Computed values

CaSn(BO3)2 (space group R-3)
functional: r2SCAN
formation energy: -2.63 eV per atom

SnPbS3 (space group Pnma)
functional: HSE06
theoretical band gap: 1.60 eV
experiment: band gap = 1.05 eV (orthorhombic)